First-principles data

compound; case; functional; remark; ΔE_ads relative to the clean surface (positive = weaker adsorption) [eV]
SiH₃N(CH₃)₂ adsorbed on Si-terminated NiSi₂(111) precovered with 15.6 Ni per nm²; A = 1.15 nm²; optB88-vdW//rev-vdW-DF2; "the same calculation in rev-vdW-DF2 missed its lab check on clean surfaces; it binds differently on the clean surface"; -1.23
CHOH adsorbed on Ir(111) precovered with 1.9 (MeCp) per nm²; 1.61 nm² cell; optB88-vdW//rev-vdW-DF2; "the same calculation in rev-vdW-DF2 missed its lab check on clean surfaces; the clean surface's cell may differ in width"; 0.12
C₆H₆ adsorbed on O-precovered Mo(321) with 16.2 O atoms per nm²; A = 1.11 nm²; rev-vdW-DF2; "this method missed its lab check on clean surfaces; it binds differently on the clean surface"; 1.84
RhF6 adsorbed on Si-terminated MnP-type RhSi(011) (axes b < a < c) precovered with 7.6 CH3 per nm²; A = 1.58 nm²; optB88-vdW//rev-vdW-DF2; "the same calculation in rev-vdW-DF2 missed its lab check on clean surfaces; the layer rearranges into a higher form than its reference, and a lower one may exist; it may split as it lands; the search may have missed a lower arrangement of the layer"; 1.61
SiHCl3 adsorbed on Si-terminated CoSi2(111) precovered with 2.7 Me-amd per nm²; 1.49 nm² cell, Me-amd: N,N'-dimethylacetamidinate; optB88-vdW//rev-vdW-DF2; "the same calculation in rev-vdW-DF2 missed its lab check on clean surfaces; the layer has a lower arrangement that the search missed; the clean surface's cell may differ in width"; -0.09
AlH3(N(CH3)3) adsorbed on Al-terminated θ-CuAl2(001) precovered with 2.2 hfac per nm²; 1.83 nm² cell, hfac: hexafluoroacetylacetonate; r2SCAN+rVV10//rev-vdW-DF2; "the same calculation in rev-vdW-DF2 missed its lab check on clean surfaces; the surface itself rearranges; the layer rearranges into a lower form than its reference; the layer has a lower arrangement that the search missed; the search may have missed a lower arrangement of the layer; the clean surface's cell may differ in width"; -0.47
C2H5 adsorbed on Rh(111) precovered with 1.9 acac per nm²; 1.57 nm² cell, acac: acetylacetonate; rev-vdW-DF2; "this method missed its lab check on clean surfaces; the clean surface's cell may differ in width"; -0.05
SiH₃CH₃ on the Si-terminated (112) surface of tetragonal MoSi₂ bearing 2.4 (CH₃)₃CN species per nm²; A = 1.65 nm²; r2SCAN+rVV10//rev-vdW-DF2; "the same calculation in rev-vdW-DF2 missed its lab check on clean surfaces; the clean surface's cell may differ in width"; 0.03
SiH2I2 adsorbed on Si-terminated NbSi2(10-12) precovered with 5.2 I per nm²; 1.53 nm² cell; r2SCAN+rVV10//rev-vdW-DF2; "the same calculation in rev-vdW-DF2 missed its lab check on clean surfaces; the surface itself rearranges; an adsorbate has partly split; an adsorbed state may be short-lived; it may split as it lands; it binds differently on the clean surface"; 0.89
Ni(CH2CHCH2)Cp adsorbed on Ni-terminated δ-Ni2Si(100) (axes b < a < c) precovered with 4.8 I per nm²; 1.05 nm² cell; r2SCAN+rVV10//rev-vdW-DF2; "the same calculation in rev-vdW-DF2 missed its lab check on clean surfaces; it binds differently on the clean surface"; 2.58
AlH(CH3) adsorbed on Al/Sc-terminated Al3Sc(111) precovered with 2.5 (MeCp) per nm²; 2.03 nm² cell; rev-vdW-DF2; "this method missed its lab check on clean surfaces; the surface itself rearranges; an adsorbed state may be short-lived; may include a further rebuilding of the surface; the clean surface's cell may differ in width"; 0.20
SiCl₄ on CoSi(100) (Co/Si termination) precovered by N,N′-dimethylacetamidinate at 3.2 per nm²; 1.56 nm² cell, Me-amd: N,N'-dimethylacetamidinate; optB88-vdW//rev-vdW-DF2; "the same calculation in rev-vdW-DF2 missed its lab check on clean surfaces; the layer has a lower arrangement that the search missed; the clean surface's cell may differ in width; it binds differently on the clean surface"; 0.06
TaI5 adsorbed on Si-terminated TaSi2(10-12) precovered with 6.5 I per nm²; 1.53 nm² cell; rev-vdW-DF2; "this method missed its lab check on clean surfaces; the surface itself rearranges; an adsorbed state may be short-lived; it may split as it lands; the search may have missed a lower arrangement of the layer; the clean surface was searched harder than the layer; it binds differently on the clean surface"; 2.13
RuCp2 adsorbed on Ru(10-15) precovered with 8.9 O per nm²; A = 1.69 nm²; optB88-vdW//rev-vdW-DF2; "the same calculation in rev-vdW-DF2 missed its lab check on clean surfaces; the layer rearranges into a higher form than its reference, and a lower one may exist; an adsorbate's ring lies on the surface, and has nearly left its metal; an adsorbed state may be short-lived; the layer has a lower arrangement that the search missed; the search may have missed a lower arrangement of the layer"; 1.11
WBr5 adsorbed on Si-terminated tetragonal WSi2(112) precovered with 6.4 Cl per nm²; 1.24 nm² cell; r2SCAN+rVV10//rev-vdW-DF2; "the same calculation in rev-vdW-DF2 missed its lab check on clean surfaces; the surface itself rearranges; the layer rearranges into a higher form than its reference, and a lower one may exist; the layer has a lower arrangement that the search missed; may include a further rebuilding of the surface; it binds differently on the clean surface"; 2.99
HF adsorbed on Si-terminated Mo₃Si(110) precovered with 8.9 F per nm²; A = 1.35 nm²; r2SCAN+rVV10//rev-vdW-DF2; "the same calculation in rev-vdW-DF2 missed its lab check on clean surfaces; the surface itself rearranges; it binds differently on the clean surface"; -0.75
Ni(dmap)2 adsorbed on Ni/Si-terminated NiSi(111) precovered with 1.3 dmap per nm²; 1.54 nm² cell, dmap: 1-dimethylamino-2-propoxide; optB88-vdW//rev-vdW-DF2; "the same calculation in rev-vdW-DF2 missed its lab check on clean surfaces; an adsorbed state may be short-lived"; 0.19
Al(C2H5)3 adsorbed on Al-terminated γ-TiAl(110) precovered with 8.8 CH3 per nm²; A = 1.37 nm²; rev-vdW-DF2; "this method missed its lab check on clean surfaces; the surface itself rearranges; an adsorbed state may be short-lived; it may split as it lands; the layer has a lower arrangement that the search missed; the search may have missed a lower arrangement of the layer; may include a further rebuilding of the surface; the layer is metastable; it binds differently on the clean surface"; 0.28
SiH3CH3 adsorbed on Ru/Si-terminated CsCl-type RuSi(110) precovered with 8.2 CH3 per nm²; 0.97 nm² cell; optB88-vdW//rev-vdW-DF2; "the same calculation in rev-vdW-DF2 missed its lab check on clean surfaces; the surface itself rearranges; the layer rearranges into a higher form than its reference, and a lower one may exist; it may split as it lands"; 1.16
Al(CH₃)₂ adsorbate on the RhAl(110) slab with mixed Al–Rh termination and a pre-existing F adlayer of 11.9 atoms/nm²; A = 1.01 nm²; r2SCAN+rVV10//rev-vdW-DF2; "the same calculation in rev-vdW-DF2 missed its lab check on clean surfaces; the surface itself rearranges; the layer rearranges into a lower form than its reference; an adsorbed state may be short-lived; the layer has a lower arrangement that the search missed; may include a further rebuilding of the surface; it binds differently on the clean surface"; -1.24